Crystal & Case & Method & Remark & E$_{B}$(Ru 3d5/2) (E$_{F}$ = 0, calibrated to one experimental line) [eV] & Ru 3d5/2 binding energy shift relative to the substrate peak [eV] & Ru 3d5/2 CLS in the initial-state approximation, relative to the substrate peak [eV] & Ru 3d5/2 XPS shift due to final-state effects, measured from the substrate's own peak [eV] \\
\hline
pristine Ru(0001) & surface Ru atom (bonded to 9 Ru, and to O of the adsorbate; level with the adsorbate-free surface's top heavy atom; one of 3 alike) beside the adsorbed product of the step Cu(acac)2 → Cu(acac)* + acac*, coverage 0.99 per nm² & r2SCAN ΔSCF on r2SCAN+rVV10 geometries & its lab check passed, but had no case like this; the product may have lower forms & 279.88 & -0.11 & -0.08 & -0.03 \\